Computed values

fluorinated m-HfO2(-111) at a coverage of 18.3 F atoms nm⁻², N atom (bonded to 3 C, and to Hf of the surface) of intact adsorbed NMe3, surface concentration Γ = 0.76 nm⁻²
functional: r2SCAN ΔSCF on r2SCAN+rVV10 geometries
remark: not checked against measurements; the surface is metastable, as it has a lower form; a bond of the surface opens
core-level N 1s binding-energy shift (relative to N bonded to 3 C in gaseous NMe3): 1.92 eV
initial-state part of the N 1s shift (relative to N bonded to 3 C in gaseous NMe3): 3.51 eV
final-state (screening) part of the N 1s shift (relative to N bonded to 3 C in gaseous NMe3): -1.59 eV